DFT results

Calculations on the bond scission of adsorbed Zn(C2H5)Cl that gives Zn(C2H5)* and Cl* on tungsten (110) with optB88-vdW//rev-vdW-DF2 (remark: the same calculation in rev-vdW-DF2 missed its lab check; no saddle, as the path falls straight to the products; a reactant or product has no intact minimum) yield a maximum energy along the proposed reaction path, relative to the gas-phase reactant of -1.53 eV. Calculations on the reaction HBr* → Br* + H* on Mo(110) precovered with 8.0 N per nm² (1.12 nm² cell) with RPBE//rev-vdW-DF2 (remark: the layer rearranges into a higher form than its reference, and a lower one may exist; the barrier may be far too high, as the top wasn't joined to the reactant; any barrier to entering the layer is left out; no saddle, as the path falls straight to the products) yield a maximum energy along the proposed reaction path, relative to the gas-phase reactant of 0.80 eV.